DFT results

Hf2SnSiO8 (P-1), -1% biaxial strain in the (010) plane / DFT (PBE) (remark: doubtful: it includes the strain energy of another functional's geometry) / energy difference ΔE with respect to the unstrained lattice: 9.232 meV atom⁻¹
FeS, sheet, +1.5% uniaxial strain in its plane, at right angles to a shortest lattice vector / SevenNet-l3i5 (machine-learned potential) / energy difference ΔE with respect to the unstrained lattice: 1.594 meV atom⁻¹ / uniaxial membrane stress (negative in compression): 1.086 N/m
anatase-type tin dioxide (#141), -1% uniaxial strain along [110] / DFT (PBE) / energy difference ΔE with respect to the unstrained lattice: 0.428 meV atom⁻¹ / uniaxial stress (+ tensile, − compressive): -0.936 GPa
Sc5In2N7 (#139), +2% biaxial strain in the (110) plane / MACE-MPA-0 (machine-learned potential) / energy difference ΔE with respect to the unstrained lattice: 10.02 meV atom⁻¹ / mean in-plane stress (negative in compression): 6.402 GPa
Mo6PtAl (#200), -1.6% biaxial strain in the (110) plane / DFT (PBEsol) / energy difference ΔE with respect to the unstrained lattice: 11.99 meV atom⁻¹ / mean in-plane stress (negative in compression): -7.799 GPa
In2AsSb (#156), +3% biaxial strain in the (0001) plane, other dimensions held / SevenNet-l3i5 (machine-learned potential) / energy difference ΔE with respect to the unstrained lattice: 16.92 meV atom⁻¹ / mean in-plane stress (negative in compression): 2.575 GPa
LuInTa2O8 (#3), +1.5% biaxial strain in the (001) plane / DFT (r2SCAN) / energy difference ΔE with respect to the unstrained lattice: 4.907 meV atom⁻¹ / mean in-plane stress (negative in compression): 4.167 GPa
Sb4SeTe5 (C2/m), -1% uniaxial strain along [100] / PET-OMAD-S (machine-learned potential) / energy difference ΔE with respect to the unstrained lattice: 0.253 meV atom⁻¹ / uniaxial stress (+ tensile, − compressive): -0.265 GPa
Al3PN2 (#36), -1.5% uniaxial strain along [001] / DFT (PBE) / energy difference ΔE with respect to the unstrained lattice: 2.122 meV atom⁻¹ / uniaxial stress (+ tensile, − compressive): -3.330 GPa
MoSeTe (#186), +1.6% biaxial strain in the (0001) plane, other dimensions held / DFT (LDA) / energy difference ΔE with respect to the unstrained lattice: 6.607 meV atom⁻¹ / mean in-plane stress (negative in compression): 3.083 GPa
Y2Sc5N7 (#166), -2.25% biaxial strain in the (0001) plane / DFT (r2SCAN) / energy difference ΔE with respect to the unstrained lattice: 19.18 meV atom⁻¹ / mean in-plane stress (negative in compression): -11.10 GPa
GaAl2P2As (Cm), +2% biaxial strain in the (001) plane / GFN1-xTB (tight binding) / energy difference ΔE with respect to the unstrained lattice: 7.871 meV atom⁻¹ / mean in-plane stress (negative in compression): 2.728 GPa
CeC3O6H3 (#160), +2% biaxial strain in the (0001) plane / MACE-MPA-0 (machine-learned potential) / energy difference ΔE with respect to the unstrained lattice: 3.195 meV atom⁻¹ / mean in-plane stress (negative in compression): 2.328 GPa
RbLaS2 (#166), +1.2% biaxial strain in the (10-10) plane / DFT (r2SCAN) / energy difference ΔE with respect to the unstrained lattice: 2.063 meV atom⁻¹ / mean in-plane stress (negative in compression): 0.879 GPa
LiMg6InO8 (P4/mmm), +0.75% biaxial strain in the (110) plane / MACE-MPA-0 (machine-learned potential) / energy difference ΔE with respect to the unstrained lattice: 1.145 meV atom⁻¹ / mean in-plane stress (negative in compression): 2.392 GPa
NbTi3C4 (#166), -1% biaxial strain in the (0001) plane / MACE-MPA-0 (machine-learned potential) / energy difference ΔE with respect to the unstrained lattice: 3.739 meV atom⁻¹ / mean in-plane stress (negative in compression): -5.840 GPa
RbCuTiN2 (#115), +1.6% biaxial strain in the (110) plane / PET-OMat-S+D3(BJ) (machine-learned potential) / energy difference ΔE with respect to the unstrained lattice: 4.856 meV atom⁻¹ / mean in-plane stress (negative in compression): 2.856 GPa
Ni2AuSn (P4/mmm), +3.6% biaxial strain in the (001) plane, other dimensions held / PET-OMat-S (machine-learned potential) / energy difference ΔE with respect to the unstrained lattice: 32.33 meV atom⁻¹ / mean in-plane stress (negative in compression): 8.824 GPa
Zr3CN2 (P-3m1), +1.5% biaxial strain in the (11-20) plane, other dimensions held / PET-OMat-S (machine-learned potential) / energy difference ΔE with respect to the unstrained lattice: 9.268 meV atom⁻¹ / mean in-plane stress (negative in compression): 7.693 GPa
Hg6SeS2Te3 (#157), -1.5% biaxial strain in the (10-10) plane / Stillinger-Weber (force field) / energy difference ΔE with respect to the unstrained lattice: 2.936 meV atom⁻¹ / mean in-plane stress (negative in compression): -1.069 GPa
WMoS4, sheet, +1.5% uniaxial strain along a shortest lattice vector / Stillinger-Weber (force field) / energy difference ΔE with respect to the unstrained lattice: 2.141 meV atom⁻¹ / uniaxial membrane stress (negative in compression): 1.605 N/m
MgHgZn2Te4 (#115), -0.75% uniaxial strain along [100] / PET-OMat-S (machine-learned potential) / energy difference ΔE with respect to the unstrained lattice: 0.240 meV atom⁻¹ / uniaxial stress (+ tensile, − compressive): -0.330 GPa
In5PAs2Sb2 (#160), +2% biaxial strain in the (0001) plane, other dimensions held / MACE-MPA-0 (machine-learned potential) / energy difference ΔE with respect to the unstrained lattice: 8.480 meV atom⁻¹ / mean in-plane stress (negative in compression): 2.071 GPa
NaAuTe (#194), +1% uniaxial strain along [0001] / PBE+D3(BJ) / energy difference ΔE with respect to the unstrained lattice: 0.170 meV atom⁻¹ / uniaxial stress (+ tensile, − compressive): 0.266 GPa
MnP-type nickel germanide, +2% biaxial strain in the (001) plane, other dimensions held / DFT (PBE) (remark: doubtful) / energy difference ΔE with respect to the unstrained lattice: 10.27 meV atom⁻¹
alpha-Si3N4 (P31c), +1% biaxial strain in the (0001) plane, other dimensions held / PET-OMat-S (machine-learned potential) / energy difference ΔE with respect to the unstrained lattice: 3.264 meV atom⁻¹ / mean in-plane stress (negative in compression): 4.990 GPa
Ga2SbAs (#25), +2% biaxial strain in the (001) plane, other dimensions held / MACE-MPA-0 (machine-learned potential) / energy difference ΔE with respect to the unstrained lattice: 7.098 meV atom⁻¹ / mean in-plane stress (negative in compression): 2.046 GPa
SnSi3O8 (#65), -0.8% uniaxial strain along [001] / rigid-ion Morse (force field) / energy difference ΔE with respect to the unstrained lattice: 0.725 meV atom⁻¹ / uniaxial stress (+ tensile, − compressive): -3.205 GPa
rhombohedral BiAlO3 (R3c), -2.4% uniaxial strain along [0001] / PET-MAD-S 1.6 (machine-learned potential) / energy difference ΔE with respect to the unstrained lattice: 4.821 meV atom⁻¹ / uniaxial stress (+ tensile, − compressive): -5.889 GPa
Sn5S3Se7 (#8), +2.4% biaxial strain in the (010) plane / PET-OMat-S+D3(BJ) (machine-learned potential) / energy difference ΔE with respect to the unstrained lattice: 6.345 meV atom⁻¹ / mean in-plane stress (negative in compression): 1.648 GPa
WMoN2 (#25), +3% biaxial strain in the (010) plane / DFT (PBEsol) (remark: doubtful: it includes the strain energy of another functional's geometry) / energy difference ΔE with respect to the unstrained lattice: 58.82 meV atom⁻¹
indium(III) oxide (In2O3) (#60), -1% biaxial strain in the (100) plane / PET-MAD-S 1.6 (machine-learned potential) / energy difference ΔE with respect to the unstrained lattice: 2.150 meV atom⁻¹ / mean in-plane stress (negative in compression): -2.800 GPa